Computed values

- 4H-silicon carbide, magnesium–carbon defect pair (Mg(Si)–C(Si)), 4H polytype, charge +1, spin 3/2, on the hexagonal site of Si and the quasi-cubic site of Si, about Cs symmetry, nucleus: C with 3 C at 1.42 to 1.55 Å, part of the defect, 2.71 Å from the atom with the most spin: DD-PBE0 on HSE06 geometries isotropic ¹³C hyperfine coupling constant 2.37 MHz, axial component b of the carbon-13 hyperfine tensor (A∥ = a + 2b) -0.79 MHz, atomic spin population (Voronoi partitioning) -0.014 electrons
- diamond (carbon), germanium–vacancy pair (V(C)–Ge(C)), charge +1, spin 1/2, about C2h symmetry, nucleus: C with 4 C at 1.51 to 1.55 Å, 1.51 Å from the atom with the most spin, mean of 4 alike: DD-PBE0 on HSE06 geometries isotropic ¹³C hyperfine coupling constant -6.49 MHz, axial component b of the carbon-13 hyperfine tensor (A∥ = a + 2b) 1.76 MHz, atomic spin population (Voronoi partitioning) 0.006 electrons